DFT results

Formula, Space group, Functional, Remark, Formation energy [eV per atom], experiment
LaPt5Al2, I4/mmm, SCAN, doubtful: it includes the strain energy of another functional's geometry, -1.16, -
B2 nickel monoaluminide, -, MS-PBEl, doubtful: it includes the strain energy of another functional's geometry, -0.70, formation enthalpy -120 kJ/mol (B2)